Simulation summary

Crystal  Symmetry  Case  Functional  Result
Ba6Al2Te3O18  Immm  (100) surface  DFT (r2SCAN)  surface energy 0.9 J/m2
EuHg7Zn8Se8S8  R3m  (11-23) surface  DFT (r2SCAN)  surface energy 0.4 J/m2
orthorhombic CaHfO3  Pnma  -  PBE0  calculated minimum direct energy gap 6.91 eV; mass density 6.96 g cm⁻³; signed distance to the hull of all other phases (positive above) -34 meV atom⁻¹
Li2NiZnAs2  No. 115  -  r2SCAN+rVV10  formation enthalpy -0.4 eV/atom
VNi  I41/amd  -  DFT (r2SCAN)  largest site-resolved magnetic moment 1.07 μB; magnetisation μ_0M 0.76 T; unsigned degree of spin polarisation at E_F 23 %; E(lowest non-FM order) − E(FM) 31.3 meV per magnetic atom
La3O  R-3c  -  DFT (r2SCAN)  calculated band gap 0.0 eV
La2O2(SO4)  No. 15  -  hybrid DFT (HSE06)  static dielectric constant ε_0 15
CoAl  No. 198  -  r2SCAN, from the Fermi surface  mean intraband plasma frequency 1.91 eV
Ti3Ni12Al  No. 229  -  DFT (r2SCAN)  net magnetic moment μ 0.0 μB/atom
LiB4  No. 10  -  DFT (r2SCAN)  average volume per atom 9 Å3/atom
Os4PoTe7  No. 146  -  hybrid DFT (HSE06)  calculated minimum direct energy gap 0.47 eV; bandgap calculated with spin–orbit coupling (SOC) 0.22 eV
KLa2Sb3O11  No. 201  -  DFT (r2SCAN)  net magnetic moment μ 0.0 μB/atom